DFT results

Formula & Symmetry & System & Theory & Volume [Å³ per atom] \\
\hline
Mg5Zn2O7 & R-3m & - & rigid-ion Morse (force field) & 9.4 \\
Al2GaBAs4 & P-42m & +1.2% biaxial strain in the (001) plane & DFT (PBEsol) & 20.6 \\